Q: What does rVV10 give for a neutral Ta-on-Te antisite in ZrTaSe2Te2 [P-3m1] (24-atom cell)?
A: The DOS near EF (about ±0.4 eV) is 0.485 states/eV per atom.

Q: What does HSE06+D3(BJ) give for a substitutional Br impurity at the S site (Br_S) (site 2 of 5) in Hf4S5Se2Te [#8] (site fraction 1/20)?
A: The DOS near EF (about ±0.4 eV) is 0.204 states/eV per atom.

Q: What does BEEF-vdW give for a substitutional Si impurity at the Al site (Si_Al) (10-fold site) in Al2Ni [#139] (site fraction 1/20)?
A: The DOS near EF (about ±0.4 eV) is 0.377 states/eV per atom.

Q: What does TASK give for RhTaGe [#62]?
A: The DOS near EF (about ±0.4 eV) is 0.294 states/eV per atom.

Task: estimate the SG4 result for neutral antisite Fe on the Co sublattice (Fe_Co) (site 2 of 3) in Al6Co5Fe [#65] (36 atoms per supercell).
Answer: DOS near EF (about ±0.4 eV) 0.561 states/eV per atom

Task: estimate the r²SCAN+rVV10 result for a substitutional W impurity at the Co site (W_Co) (6-fold site) in Co7Hf4Ge6 [#229] (site fraction 1/14).
Answer: DOS near EF (about ±0.4 eV) 0.437 states/eV per atom

Q: What does PBEsol give for Mg substituting for Ti (site 2 of 4) in Ti9NbZn2 [P4/mmm] (1 in 18)?
A: The DOS near EF (about ±0.4 eV) is 1.273 states/eV per atom.

Task: estimate the PBEsol result for a neutral In vacancy (site 2 of 2) in Zr12In3Ga [P4/mmm] (32-atom cell).
Answer: DOS near EF (about ±0.4 eV) 0.983 states/eV per atom

Task: estimate the HSE06 result for a neutral interstitial H atom (H_i) in SrSi2 (strontium disilicide) [#166] (24 atoms per supercell).
Answer: DOS near EF (about ±0.4 eV) 0.181 states/eV per atom

Q: What does BEEF-vdW give for Hf3Ta4NbC8 [P2/m]?
A: The DOS near EF (about ±0.4 eV) is 0.280 states/eV per atom.

Q: What does HSEsol give for ordered Sn0.6Ge0.3Si0.1 [#8]?
A: The DOS near EF (about ±0.4 eV) is 0.073 states/eV per atom.

Task: estimate the HSE12s result for a substitutional Cd impurity at the Pd site (Cd_Pd) in Au4Pd2Ca [#139] (site fraction 1/8).
Answer: DOS near EF (about ±0.4 eV) 0.233 states/eV per atom

Task: estimate the LDA result for W substituting for V in TaNb2VN4 [P-6m2] (1 in 4).
Answer: DOS near EF (about ±0.4 eV) 0.133 states/eV per atom

Q: What does HSE06 give for InTa4C3 [#194]?
A: The DOS near EF (about ±0.4 eV) is 0.234 states/eV per atom.

Q: What does r²SCAN+D3(BJ) give for TiTe3 (titanium tritelluride) [#11]?
A: The DOS near EF (about ±0.4 eV) is 0.334 states/eV per atom.

Q: What does BLYP give for a substitutional Ti impurity at the Nb site (Ti_Nb) in A15 InNb3 (site fraction 1/24) (remark: doubtful: the cells may differ in a second way, such as a distortion that only some of them made, so their differences needn't come from the stated change)?
A: The DOS near EF (about ±0.4 eV) is 1.271 states/eV per atom.

Task: estimate the mBEEF result for a substitutional Hf impurity at the Ca site (Hf_Ca) (7-fold site) in Ir3Ca5O12 [#189] (site fraction 1/10) (remark: doubtful: the average over energy may be far from the value at the Fermi level itself, and can even change the other way).
Answer: DOS near EF (about ±0.4 eV) 0.459 states/eV per atom

Task: estimate the r2SCAN result for a substitutional S impurity at the N site (S_N) in MoN (molybdenum mononitride) [#156] (site fraction 1/18).
Answer: DOS near EF (about ±0.4 eV) 0.529 states/eV per atom

Task: estimate the N12 result for a substitutional Ga impurity at the Ge site (Ga_Ge) in CuGePS [#160] (site fraction 1/13).
Answer: DOS near EF (about ±0.4 eV) 0.160 states/eV per atom

Task: estimate the LAK result for RhSrGe3 [#107].
Answer: DOS near EF (about ±0.4 eV) 0.382 states/eV per atom

Q: What does PBEsol give for a substitutional Ge impurity at the Ga site (Ge_Ga) (14-fold site) in Ga4PtRu3 [#166] (site fraction 1/16)?
A: The DOS near EF (about ±0.4 eV) is 0.358 states/eV per atom.

Task: estimate the PBEsol result for Zr substituting for La (4-fold site) in La5Ru2Sn [Fmmm] (1 in 20).
Answer: DOS near EF (about ±0.4 eV) 0.935 states/eV per atom

Q: What does mBEEF give for YTiPt [P-62m]?
A: The DOS near EF (about ±0.4 eV) is 0.967 states/eV per atom.

Q: What does vdW-DF3-opt2 give for a substitutional Cd impurity at the In site (Cd_In) in In2Ru [#123] (site fraction 1/16)?
A: The DOS near EF (about ±0.4 eV) is 0.484 states/eV per atom.